hybrid DFT (HSE06) run on wurtzite GaN doped with Be on 12.5% of cation sites and charge-compensated by vacancies on 4.17% of the N sites, fully relaxed, single Ga42Be6N46 SQS (remark: not checked against measurements) finished: √(C33^D/ρ) = 8.13 km/s
hybrid DFT (HSE06) run on Be,O-codoped wurtzite GaN with 8.33% of the cation sites occupied by Be and 8.33% of the anion sites by O, fully relaxed, single Ga44Be4N44O4 SQS (remark: not checked against measurements) finished: √(C33^D/ρ) = 8.21 km/s
DFT (PBEsol) run on wz-AlN:Ga,La with 8.33% Ga and 8.33% La as percentages of all cation sites, fully relaxed, single Al40Ga4La4N48 SQS finished: √(C33^D/ρ) = 9.13 km/s
DFT (PBEsol) run on wurtzite-type Al0.75Sc0.25N containing Hf at 6.25% of cation sites and charge-balancing cation vacancies at 2.08% of cation sites, (0001) film, +1% biaxial strain, one Al32Sc12Hf3N48 SQS (remark: not checked against measurements) finished: √(C33^D/ρ) = 7.82 km/s